DFT results

Oxygen-site arsenic in wurtzite BeO (q = -1, n_def = 1 × 10²⁰ cm⁻³, no scattering by free carriers) was studied in PBEsol (partly with r2SCAN force constants) + T-matrix and Boltzmann transport (remark: the same calculation in r2SCAN missed its lab check on dopants that give free carriers; the defect's scattering is probably a little low; the change in the bonds probably reaches beyond the atoms calculated), where its mean phonon-defect scattering rate (3 THz) equals 7.7 ns⁻¹, its mean phonon-defect scattering rate (4 THz) equals 71 ns⁻¹, its mean phonon-defect scattering rate (6 THz) equals 230 ns⁻¹, its mean phonon-defect scattering rate (8 THz) equals 140 ns⁻¹, its mean phonon-defect scattering rate (12 THz) equals 140 ns⁻¹ and its mean phonon-defect scattering rate (16 THz) equals 160 ns⁻¹.
Within PBEsol (partly with r2SCAN force constants) + T-matrix and Boltzmann transport, silicon-site phosphorus in zinc-blende Ge0.5Si0.5 (modeled as ordered, q = +1 defects at 1E20/cm³, no phonon scattering by electrons or holes) (remark: the same calculation in r2SCAN missed its lab check on dopants that give free carriers; the real, disordered material conducts heat much less well) is found to have a mean phonon-defect scattering rate (0.5 THz) of 0.00037 ns⁻¹, a mean phonon-defect scattering rate (1 THz) of 0.0092 ns⁻¹, a mean phonon-defect scattering rate (1.5 THz) of 0.076 ns⁻¹, a mean phonon-defect scattering rate (2 THz) of 0.53 ns⁻¹, a mean phonon-defect scattering rate (3 THz) of 14 ns⁻¹ and a mean phonon-defect scattering rate (4 THz) of 4.3 ns⁻¹.
Within r2SCAN + T-matrix and Boltzmann transport, Cr on Si's site in 3C-SiC (F-43m) (neutral, 2 unpaired electrons, 1e20 defects/cm³) (remark: this method missed its lab check; leaves out scattering by the defect's spin or reorientation) is found to have a mean phonon-defect scattering rate (2 THz) of 0.11 ns⁻¹, a mean phonon-defect scattering rate (3 THz) of 0.69 ns⁻¹, a mean phonon-defect scattering rate (4 THz) of 3.1 ns⁻¹, a mean phonon-defect scattering rate (6 THz) of 86 ns⁻¹, a mean phonon-defect scattering rate (8 THz) of 120 ns⁻¹ and a mean phonon-defect scattering rate (12 THz) of 58 ns⁻¹.
Interstitial zinc in diamond (C) (q = +2, n_def = 1 × 10²⁰ cm⁻³, no scattering by free carriers) was studied in HSE06 (partly with r2SCAN force constants) + T-matrix and Boltzmann transport (remark: the same calculation in r2SCAN missed its lab check on dopants that give free carriers; from a small supercell, whose images affect the defect strongly), where its mean phonon-defect scattering rate (4 THz) equals 57 ns⁻¹, its mean phonon-defect scattering rate (6 THz) equals 320 ns⁻¹, its mean phonon-defect scattering rate (8 THz) equals 77 ns⁻¹, its mean phonon-defect scattering rate (12 THz) equals 140 ns⁻¹, its mean phonon-defect scattering rate (16 THz) equals 280 ns⁻¹ and its mean phonon-defect scattering rate (24 THz) equals 210 ns⁻¹.
Within r2SCAN + T-matrix and Boltzmann transport, Ge on Zn's site in wurtzite ZnO (P63mc) (charge +2, no free-carrier scattering, 1e20 defects/cm³) (remark: this method missed its lab check on dopants that give free carriers; the defect's scattering is probably a little low) is found to have a mean phonon-defect scattering rate (1.5 THz) of 1.3 ns⁻¹, a mean phonon-defect scattering rate (2 THz) of 4.5 ns⁻¹, a mean phonon-defect scattering rate (3 THz) of 42 ns⁻¹ and a mean phonon-defect scattering rate (4 THz) of 49 ns⁻¹.
Within PBEsol (partly with r2SCAN force constants) + T-matrix and Boltzmann transport, interstitial fluorine in Si (q = -1, n_def = 1 × 10²⁰ cm⁻³, no scattering by free carriers) (remark: the same calculation in r2SCAN missed its lab check on dopants that give free carriers) is found to have a mean phonon-defect scattering rate (1 THz) of 0.056 ns⁻¹, a mean phonon-defect scattering rate (1.5 THz) of 0.37 ns⁻¹, a mean phonon-defect scattering rate (2 THz) of 2.1 ns⁻¹, a mean phonon-defect scattering rate (3 THz) of 63 ns⁻¹, a mean phonon-defect scattering rate (4 THz) of 74 ns⁻¹ and a mean phonon-defect scattering rate (6 THz) of 120 ns⁻¹.
Nitrogen-site silicon in gallium nitride (GaN) (q = -1, n_def = 1 × 10²⁰ cm⁻³, no scattering by free carriers) was studied in r2SCAN + T-matrix and Boltzmann transport (remark: this method missed its lab check on dopants that give free carriers; the defect's scattering is probably a little low; the change in the bonds probably reaches beyond the atoms calculated), where its mean phonon-defect scattering rate (1 THz) equals 0.083 ns⁻¹, its mean phonon-defect scattering rate (1.5 THz) equals 0.46 ns⁻¹, its mean phonon-defect scattering rate (2 THz) equals 1.7 ns⁻¹, its mean phonon-defect scattering rate (3 THz) equals 17 ns⁻¹, its mean phonon-defect scattering rate (4 THz) equals 110 ns⁻¹ and its mean phonon-defect scattering rate (6 THz) equals 71 ns⁻¹.
K on Ga's site in zinc-blende GaAs (F-43m) (charge -2, K relaxed off the site, no free-carrier scattering, 1e20 defects/cm³) was studied in r2SCAN + T-matrix and Boltzmann transport (remark: this method missed its lab check on dopants that give free carriers; the defect's scattering is probably a little low; rough, as an atom is too loosely held to be harmonic), where its mean phonon-defect scattering rate (0.5 THz) equals 0.31 ns⁻¹, its mean phonon-defect scattering rate (1 THz) equals 43 ns⁻¹, its mean phonon-defect scattering rate (1.5 THz) equals 63 ns⁻¹, its mean phonon-defect scattering rate (2 THz) equals 100 ns⁻¹, its mean phonon-defect scattering rate (3 THz) equals 77 ns⁻¹ and its mean phonon-defect scattering rate (4 THz) equals 22 ns⁻¹.
Within r2SCAN + T-matrix and Boltzmann transport, Sb on Ga's site in alpha-Ga2O3 (R-3c) (neutral, 1e20 defects/cm³) (remark: this method missed its lab check) is found to have a mean phonon-defect scattering rate (1.5 THz) of 1.3 ns⁻¹, a mean phonon-defect scattering rate (2 THz) of 4.8 ns⁻¹, a mean phonon-defect scattering rate (3 THz) of 86 ns⁻¹, a mean phonon-defect scattering rate (4 THz) of 110 ns⁻¹, a mean phonon-defect scattering rate (6 THz) of 59 ns⁻¹ and a mean phonon-defect scattering rate (8 THz) of 100 ns⁻¹.
Within PBEsol (partly with r2SCAN force constants) + T-matrix and Boltzmann transport, Mg on Al's site in wurtzite AlN (P63mc) (charge -1, no free-carrier scattering, 1e20 defects/cm³) (remark: the same calculation in r2SCAN missed its lab check on dopants that give free carriers; the defect's scattering is probably a little low) is found to have a mean phonon-defect scattering rate (2 THz) of 0.092 ns⁻¹, a mean phonon-defect scattering rate (3 THz) of 0.49 ns⁻¹, a mean phonon-defect scattering rate (4 THz) of 1.7 ns⁻¹, a mean phonon-defect scattering rate (6 THz) of 23 ns⁻¹, a mean phonon-defect scattering rate (8 THz) of 33 ns⁻¹ and a mean phonon-defect scattering rate (12 THz) of 23 ns⁻¹.
Within HSE06 (partly with r2SCAN force constants) + T-matrix and Boltzmann transport, oxygen-site fluorine in argutite (GeO2) (q = +1, n_def = 1 × 10²⁰ cm⁻³, no scattering by free carriers) (remark: the same calculation in r2SCAN missed its lab check on dopants that give free carriers; the defect's scattering is probably a little low) is found to have a mean phonon-defect scattering rate (1.5 THz) of 0.10 ns⁻¹, a mean phonon-defect scattering rate (2 THz) of 0.36 ns⁻¹, a mean phonon-defect scattering rate (3 THz) of 2.4 ns⁻¹, a mean phonon-defect scattering rate (4 THz) of 11 ns⁻¹, a mean phonon-defect scattering rate (6 THz) of 24 ns⁻¹ and a mean phonon-defect scattering rate (8 THz) of 47 ns⁻¹.
Aluminum-site tin in aluminum arsenide (AlAs) (q = +1, n_def = 1 × 10²⁰ cm⁻³, no scattering by free carriers) was studied in PBEsol (partly with r2SCAN force constants) + T-matrix and Boltzmann transport (remark: the same calculation in r2SCAN missed its lab check on dopants that give free carriers; the defect's scattering is probably a little low), where its mean phonon-defect scattering rate (0.5 THz) equals 0.034 ns⁻¹, its mean phonon-defect scattering rate (1 THz) equals 0.86 ns⁻¹, its mean phonon-defect scattering rate (1.5 THz) equals 12 ns⁻¹, its mean phonon-defect scattering rate (2 THz) equals 100 ns⁻¹, its mean phonon-defect scattering rate (3 THz) equals 39 ns⁻¹ and its mean phonon-defect scattering rate (4 THz) equals 27 ns⁻¹.
Oxygen-site nitrogen in α-Al2O3 (No. 167) (q = +5, N relaxed off-site to a vacancy–interstitial-like geometry, no electron–phonon scattering, defect density 1e20 cm⁻³) was studied in r2SCAN + T-matrix and Boltzmann transport (remark: this method missed its lab check on dopants that give free carriers; the defect's scattering is probably a little low), where its mean phonon-defect scattering rate (2 THz) equals 3.4 ns⁻¹, its mean phonon-defect scattering rate (3 THz) equals 18 ns⁻¹, its mean phonon-defect scattering rate (4 THz) equals 76 ns⁻¹, its mean phonon-defect scattering rate (6 THz) equals 370 ns⁻¹, its mean phonon-defect scattering rate (8 THz) equals 350 ns⁻¹ and its mean phonon-defect scattering rate (12 THz) equals 330 ns⁻¹.
Within PBEsol (partly with r2SCAN force constants) + T-matrix and Boltzmann transport, boron-site carbon in c-BN (1 × 10²⁰ cm⁻³ neutral defects, each with 1 unpaired spin) (remark: the same calculation in r2SCAN missed its lab check; leaves out scattering by the defect's spin or reorientation) is found to have a mean phonon-defect scattering rate (3 THz) of 0.040 ns⁻¹, a mean phonon-defect scattering rate (4 THz) of 0.13 ns⁻¹, a mean phonon-defect scattering rate (6 THz) of 0.76 ns⁻¹, a mean phonon-defect scattering rate (8 THz) of 2.9 ns⁻¹, a mean phonon-defect scattering rate (12 THz) of 27 ns⁻¹ and a mean phonon-defect scattering rate (16 THz) of 57 ns⁻¹.
Within HSE06 (partly with r2SCAN force constants) + T-matrix and Boltzmann transport, indium-site iron in indium phosphide (InP) (charge state 0, 5 unpaired spins, defect concentration 1e20 cm⁻³) (remark: the same calculation in r2SCAN missed its lab check; leaves out scattering by the defect's spin or reorientation) is found to have a mean phonon-defect scattering rate (0.5 THz) of 0.023 ns⁻¹, a mean phonon-defect scattering rate (1 THz) of 0.47 ns⁻¹, a mean phonon-defect scattering rate (1.5 THz) of 3.3 ns⁻¹, a mean phonon-defect scattering rate (2 THz) of 17 ns⁻¹ and a mean phonon-defect scattering rate (3 THz) of 68 ns⁻¹.
Silicon-site vanadium in beta-Si3N4 (No. 176) (1 × 10^20 defects per cm^3, each with charge -1 and 2 unpaired electrons, no phonon scattering by free carriers) was studied in r2SCAN + T-matrix and Boltzmann transport (remark: this method missed its lab check on dopants that give free carriers; the defect's scattering is probably a little low; leaves out scattering by the defect's spin or reorientation; this method makes the pure crystal's conductivity far too high), where its mean phonon-defect scattering rate (2 THz) equals 1.2 ns⁻¹, its mean phonon-defect scattering rate (3 THz) equals 21 ns⁻¹, its mean phonon-defect scattering rate (4 THz) equals 67 ns⁻¹, its mean phonon-defect scattering rate (6 THz) equals 210 ns⁻¹, its mean phonon-defect scattering rate (8 THz) equals 170 ns⁻¹ and its mean phonon-defect scattering rate (12 THz) equals 120 ns⁻¹.
A substitutional platinum dopant in Ge (electrically neutral, 1x10^20 defects/cc) was studied in r2SCAN + T-matrix and Boltzmann transport (remark: this method missed its lab check; rough, as its electronic state depends on the k-points), where its mean phonon-defect scattering rate (0.5 THz) equals 10 ns⁻¹, its mean phonon-defect scattering rate (1 THz) equals 110 ns⁻¹, its mean phonon-defect scattering rate (1.5 THz) equals 44 ns⁻¹, its mean phonon-defect scattering rate (2 THz) equals 100 ns⁻¹, its mean phonon-defect scattering rate (3 THz) equals 77 ns⁻¹ and its mean phonon-defect scattering rate (4 THz) equals 27 ns⁻¹.
Within HSE06 (partly with r2SCAN force constants) + T-matrix and Boltzmann transport, magnesium-site copper in magnesium oxide (MgO) (q = -1, n_def = 1 × 10²⁰ cm⁻³, no scattering by free carriers) (remark: the same calculation in r2SCAN missed its lab check on dopants that give free carriers; the defect's scattering is probably a little low) is found to have a mean phonon-defect scattering rate (2 THz) of 1.3 ns⁻¹, a mean phonon-defect scattering rate (3 THz) of 180 ns⁻¹, a mean phonon-defect scattering rate (4 THz) of 53 ns⁻¹, a mean phonon-defect scattering rate (6 THz) of 28 ns⁻¹, a mean phonon-defect scattering rate (8 THz) of 65 ns⁻¹ and a mean phonon-defect scattering rate (12 THz) of 98 ns⁻¹.
Indium-site erbium in c-In2O3 (In site with C2 symmetry, neutral charge state, defect concentration 1 × 10²⁰ cm⁻³) was studied in HSE06 (partly with r2SCAN force constants) + T-matrix and Boltzmann transport (remark: the same calculation in r2SCAN missed its lab check), where its mean phonon-defect scattering rate (0.5 THz) equals 0.0054 ns⁻¹, its mean phonon-defect scattering rate (1 THz) equals 0.094 ns⁻¹, its mean phonon-defect scattering rate (1.5 THz) equals 0.58 ns⁻¹, its mean phonon-defect scattering rate (2 THz) equals 2.6 ns⁻¹, its mean phonon-defect scattering rate (3 THz) equals 20 ns⁻¹ and its mean phonon-defect scattering rate (4 THz) equals 23 ns⁻¹.
Gallium-site carbon in gallium phosphide (GaP) (q = +1, n_def = 1 × 10²⁰ cm⁻³, no scattering by free carriers) was studied in r2SCAN + T-matrix and Boltzmann transport (remark: this method missed its lab check on dopants that give free carriers; the defect's scattering is probably a little low), where its mean phonon-defect scattering rate (0.5 THz) equals 0.0091 ns⁻¹, its mean phonon-defect scattering rate (1 THz) equals 0.16 ns⁻¹, its mean phonon-defect scattering rate (1.5 THz) equals 1.0 ns⁻¹, its mean phonon-defect scattering rate (2 THz) equals 4.6 ns⁻¹ and its mean phonon-defect scattering rate (3 THz) equals 35 ns⁻¹.